Calculated properties

B2GP-PLYP-D3(BJ)//ωB97X-D3(BJ) run on gas-phase dissociative electron attachment e⁻ + Mo(NtBu)(OH)2 → Mo(OH)2⁻ + NtBu (remark: not checked against measurements; a ground state's spin is unsure; spin-contaminated) finished: Eth (thermochemical, 0 K) = 4.52 eV
HSE06-D3(BJ)//r2SCAN+rVV10 run on bare monoclinic HfO2(-111), etch step *HfCl + HCl(g) → *HfCl-Cl + H (on 1 O) (HCl splitting its H-Cl bond; once the site has reacted with 1 HCl), 1.31 nm² cell (remark: not checked against measurements; other bonds change too; the product isn't quite the equation's) finished: energy of reaction, separated reactants to product = -1.05 eV
DFT (PBEsol) run on CoSi2 (Fm-3m), fluorite-type structure, in hydrostatic tension finished: hydrostatic tensile stress at a mean linear strain of 0.8% = 4.40 GPa, hydrostatic tensile stress at a mean linear strain of 2% = 10.1 GPa, hydrostatic tensile stress at a mean linear strain of 4% = 17.4 GPa, hydrostatic tensile stress at a mean linear strain of 6% = 21.9 GPa, hydrostatic tensile stress at a mean linear strain of 8% = 25.0 GPa, hydrostatic tensile stress at a mean linear strain of 10% = 27.0 GPa
ωB97M-V//ωB97X-D3(BJ) run on gas-phase dissociative ionization e⁻ + Mo(MeCp)(CO) → Mo(MeCp)⁺ + CO + 2 e⁻ (remark: not checked against measurements; far from the other functionals; a ground state's spin is unsure) finished: Eth (thermochemical, 0 K) = 7.68 eV
HSE06 on r2SCAN geometries run on a-InGaZnO (In:Ga:Zn = 10:1:1), O atom (of those within 4 Å) whose 1s level changes most at an O vacancy (charge 0) (remark: such values missed their lab check; a learned potential made the glass; most sites may ionize in a larger cell; some sites include a lasting rearrangement of the glass) finished: mean absolute ¹⁷O NQCC (C_Q) of 14 oxygen sites = 3.30 MHz, lower end of the range of ¹⁷O C_Q magnitudes across 14 sites = 1.13 MHz, 14-site maximum of the magnitude of C_Q = eQV_zz/h for O-17 = 6.25 MHz, 1σ width of the distribution of oxygen-17 quadrupolar coupling (C_Q) magnitudes over 14 sites = 1.68 MHz, ¹⁷O C_Q magnitude (mean of the 3 sites with 2 In and 1 Ga neighbors) = 4.87 MHz, size of the quadrupole coupling C_Q of ¹⁷O (mean over the 5 sites where it's bonded to 4 In) = 2.27 MHz
RPBE//r2SCAN+rVV10 run on Nb(110) with 4.9 Cl/nm² on the terrace, etch step *NbOCl + *Cl → NbOCl2(g) (the Nb is an adatom, and takes Cl from the terrace), lateral cell area of 1.23 nm² (remark: not checked against measurements; the open-shell product is less sure; the saddle may be that of another motion) finished: overall barrier height with desorption, max(Ej − Ei) for state j after state i = 2.75 eV
HSE06-D3(BJ)//r2SCAN+rVV10 run on α-AlF3(01-12) at the hexacoordinated surface site, ligand transfer F* + BCl3 → Cl* + BFCl2, which hands Cl to a top Al atom (originally bonded to 6 F; already with 1 Cl in place of as many F), lateral cell area of 1.92 nm² (remark: not checked against measurements; the ligand ends on another atom) finished: energy of reaction between the separated reactants and the separated products = -0.29 eV
PBE0-D3(BJ) run on gas-phase reaction Nb(N(CH3)2)5 → Nb(CH3NCH2)(N(CH3)2)3 + HN(CH3)2 (remark: the same calculation in ωB97M-V missed its lab check on main-group barriers) finished: activation enthalpy at 298 K (one step) = 116.6 kJ/mol, single-step activation entropy at 298 K and 1 bar = 7 J/(mol K)
rev-vdW-DF2 run on α-cristobalite SiO2(101) slab bearing 4.9 single silanols (≡Si-OH) per square nanometer of surface, band of the Si-O stretch of OH bonded to Si (mixed with the motion of the slab's own bonds; one mode per cell) at the reacting site after the step O-H* + Ru(EtCp)(dmpd) → O-Ru(EtCp)* + Hdmpd (dmpd = 2,4-dimethylpentadienyl), lateral cell size 1.6 nm² (remark: such values missed their lab check in r2SCAN+rVV10; the product may have lower forms) finished: harmonic frequency ω = 892 1/cm
RPBE//r2SCAN+rVV10 run on bare m-ZrO2(-111) surface, etch step *Zr + *OH + HCl(g) → *Zr-Cl + H2O(g) (HCl turning OH into H2O; once the site has reacted with 1 HCl), lateral cell area of 1.33 nm² (remark: not checked against measurements) finished: ΔE_ads before reaction (negative if bound) = 0.04 eV, reaction energy from the separated reactants to the adsorbed products, before desorption = -0.29 eV
DFT (r2SCAN) run on HfZrO4 (Pc, monoclinic), C dopant on an O site neighboring a C dopant on an O site (CO–CO), polar orthorhombic phase, Hf and Zr in alternate (001) planes, charge +2, on the O site with 2 Hf at 2.04 to 2.13 Å and 1 Zr at 2.17 Å and the O site with 2 Hf at 2.04 to 2.14 Å and 1 Zr at 2.17 Å, atom: C with 1 C at 1.25 Å, 2 Hf at 2.31 to 2.39 Å and 1 Zr at 2.60 Å, part of the defect (remark: leaves out electrons in basins with no nucleus) finished: C Bader charge q (ground state) = -0.34 e
harmonic transition-state theory on optB88-vdW//rev-vdW-DF2 run on the reaction Al(N(CH3)2)2F* → Al(N(CH3)2)2* + F* on Al/Rh-terminated RhAl(110) (remark: the same calculation in rev-vdW-DF2 missed its lab check on barriers) finished: base-10 logarithm of the forward reaction rate constant in s⁻¹ at 200 °C = 3.4, base-10 logarithm of the forward reaction rate constant in s⁻¹ at 300 °C = 5.3, base-10 logarithm of the forward reaction rate constant in s⁻¹ at 400 °C = 6.6, base-10 logarithm of the per-site reverse rate constant in s⁻¹ at 300 °C and unit coverages = 11.6, base-10 logarithm of the reactive sticking coefficient at 300 °C = 0.0
ωB97M-V/SMD//B3LYP-D4 with no outer waters run on the aqueous conversion of [Ti(C2H4NO2)2(OH)2] (distorted octahedral, singlet, ligand bound by 2 amine N and 2 carboxyl O) to [TiO(C2H4NO2)(C2H5NO2)(OH)] (trigonal bipyramidal, singlet, ligand bound by 1 amine N and 2 carboxyl O, protonated at amine N), balanced by liquid water; ligand, in any protonation state: glycinate (remark: not checked against measurements) finished: ΔG°(25 °C) = 16.3 kJ/mol
TASK run on model 2 of the a-SiO2/a-InGaZnO4 interface with a nearby oxygen vacancy, 0.5 Å deep in the a-InGaZnO4 layer measured from interface 1, bonded to 1 In, 1 Si and 1 Zn (remark: one site in one model; shallow levels aren't counted; includes a wider rearrangement of the stack; a lower structure may be missing) finished: stable charge state at the VBM of amorphous InGaZnO4 = 2 e, q at EF = E_CBM of amorphous InGaZnO4 = 0.00 e
HSE06 ΔSCF on r2SCAN+rVV10 geometries run on clean (10-10) surface of GaN, N atom (in C2H6N; bonded to 2 C, and to 2 Ga of the surface) of the adsorbed product of the step Hf(NMe2)4 → Hf(NMe2)3* + NMe2*, coverage = 1.01/nm2 (remark: its lab check passed, but had no case like this; the product may have lower forms) finished: N 1s XPS binding energy referred to the vacuum level of the surface before adsorption and calibrated to a single measured peak = 403.33 eV, N 1s binding energy shift relative to the substrate peak = 1.54 eV
ωB97M-V without VV10//ωB97X-D3(BJ) run on gaseous GeH2(OMe), name: dihydrido(methoxo)germanium (remark: not checked against measurements) finished: electronic contribution to the mean static polarizability = 7.91 Å³
CCSD(T)//ωB97X-D3(BJ) run on NH2⁻ + Mo(NH2)2 fragmentation channel in DEA to gaseous Mo(NH2)3 (remark: not checked against measurements) finished: Eth (thermochemical, 0 K) = 2.86 eV
binary-encounter-Bethe (BEB) theory on Hartree-Fock orbitals with an ωB97M-V threshold run on gaseous InCl3(thf), name: trichloro(tetrahydrofuran)indium (remark: not checked against measurements) finished: total electron impact ionisation cross-section at 100 eV = 22.8 Å², total electron impact ionisation cross-section at 200 eV = 18.4 Å², total electron impact ionisation cross-section at 500 eV = 11.0 Å², total electron impact ionisation cross-section at 1000 eV = 6.72 Å²
CCSD(T)//ωB97X-D3(BJ) run on GeCl(OH2) + Cl⁺ + 2e⁻ channel in the electron ionization of gas-phase GeCl2(OH2) (remark: not checked against measurements) finished: Eth (thermochemical, 0 K) = 17.05 eV
LAK on r2SCAN geometries run on In-Zn-O in the amorphous phase (In:Zn at. ratio 1:1), In atom (bonded to 6 O at 2.11 to 2.23 Å), defect-free quenched configuration #3 (remark: such values missed their lab check, which had only other elements; a learned potential made the glass; the sign means little, as η is near 1) finished: ¹¹⁵In C_Q = 121 MHz
r2SCAN+rVV10 run on rutile TiO2 with 2 Al_Ti and 1 V_O per 16-f.u. cell, lowest arrangement found, (101) film strained 50% of the way to the lattice of IrO2, space group Cm, the ideal rutile cell's axes (remark: not checked against measurements; the rutile cell can't hold a distortion that may lower it; functionals give different space groups; for one orientation of the dopants) finished: a-axis lattice constant = 4.593 Å, b = 4.521 Å, c-axis lattice constant = 2.945 Å, V/f.u. = 30.57 Å³, largest departure of a unit-cell angle from 90° = 1.1 deg
rev-vdW-DF2 with HSE06 band edges run on Si2ON2 (Cmc21), interstitial Zn, with the pure elements as reservoirs (remark: a lower state may be missing; not checked against measurements) finished: formation energy with the Fermi level at midgap = 3.15 eV, q minimizing the formation energy E_f(q) at EF = Eg/2 above the VBM = 0.00 e
DFT (r2SCAN) run on amorphous InGaZnO4 (cooled at 270 K/ps), Zn atom (bonded to 5 O; to 4 O without the defect; 3.46 Å from the defect) at an O vacancy holding two H (charge +2; as one H on metal and a hydroxyl; the missing O was bonded to 1 In, 1 Ga and 2 Zn; nearest metals Ga at 1.8 Å, Zn at 2.1 Å, In at 2.3 Å, Zn at 2.5 Å and Zn at 3.3 Å) (remark: such values missed their lab check; a learned potential made the glass) finished: electric quadrupole interaction constant C_Q(⁶⁷Zn) = -27.6 MHz, η (EFG) = 0.49
transition-state theory on r2SCAN+rVV10 run on bare Ru(0001), MoCl5 adsorbed on a full inhibitor layer of pyridine (bound by pyridine → pyridine*; 2.5 per nm²), 1.57 nm² cell, gas at 10 Pa (remark: not checked against measurements; with estimated vibrations) finished: lg θeq for molecular adsorption at 400 °C, with no reactions considered = 0.0
a mean-field microkinetic model on optB88-vdW//rev-vdW-DF2 (worse than guessing on published processes) run on thermal ALD recipe for Rh on Rh(111) (Rh(Me-amd)(CO)2 pulse, purge, Al(CH3)3 pulse, purge), doses: 10 Pa for 2 s then 100 Pa for 10 s, with 5 s purges, Me-amd: N,N'-dimethylacetamidinate (remark: this model missed its lab check; the model has no sink for the precursor's carbon, so any that stays limits growth; unlimited, CVD-like growth from an endless supply of gas, off the film's composition, with solid AlN favoured) finished: net Rh GPC at 400 °C = 38 atoms/nm²
B3LYP-D4/C-PCM with no outer waters run on water-solvated C9H7NO, singlet, protonated at phenolic O; ligand, in any protonation state: 8-hydroxyquinolinate finished: bond distance d(O–H) for the H with the most positive atomic charge = 0.980 Å, zero-point energy (ZPE) = 367.7 kJ/mol
rev-vdW-DF2//r2SCAN+rVV10 run on bare Cu(111) surface, RuO4 adsorbed on a full inhibitor layer of hexanethiol (bound by HexSH → C6H13S* + ½ H2; 6.1 per nm²), less one molecule per cell,, lateral cell area: 1.48 nm² (remark: not checked against measurements) finished: molecular adsorption energy, E(surface + molecule) − E(surface) − E(molecule) = -2.33 eV
CCSD(T)//ωB97X-D3(BJ) run on gas-phase ligand exchange between RhH(CO)4 and SiH2Cl2 to form RhCl(CO)4 and SiH3Cl (remark: not checked against measurements) finished: ΔrH(298 K) = 90.7 kJ/mol
r2SCAN on r2SCAN+rVV10 geometries run on a free-standing (0001) film of 3 cation layers cut from wurtzite (P63mc) ZnO, 2×2 cell, with 2 × (OH⁻ added on the positive face and H⁺ added on the negative face) per 36 Å² cell (remark: not checked against measurements) finished: specific surface energy (mean of both faces, relative to the crystal and free H2O at 0 K) = 0.49 J m⁻², 0 K formation energy E_form relative to wurtzite bulk (P63mc) and H2O(g) = 184.2 meV per cation
PBEsol + dilute-defect thermodynamics run on ZrAl (Cmcm, orthorhombic), Zr interstitial (Zr(i)), lowest-energy non-dumbbell interstitial found, in an open site (remark: not checked against measurements) finished: Arrhenius formation energy at 300 °C at exact stoichiometry = 3.43 eV, apparent activation energy of defect formation at 300 °C for a 0.2 at.% Al excess = 4.01 eV, apparent activation energy of defect formation at 300 °C for a 0.2 at.% Zr excess = 2.86 eV
r2SCAN-D4//ωB97X-D3(BJ) run on initial complex of NbF5 with Al(CH3)2Cl on the gas-phase ligand-exchange pathway to NbClF4 + Al(CH3)2F, singlet state (remark: not checked against measurements) finished: relative enthalpy at 298 K (vs. separated reactants) = -92.8 kJ/mol
TASK on r2SCAN+rVV10 geometries run on Nb-doped 2H-WSe2 (P63/mmc) with 4.17% of W sites substituted (6.7×10²⁰ cm⁻³), bulk layered material, ordered neutral dopants, lattice constants fixed at pristine r2SCAN+rVV10 values, SOC neglected (remark: the same calculation in HSE06 missed its lab check) finished: calculated ΔEg (undoped host, same hole density, jellium background) = 0.004 eV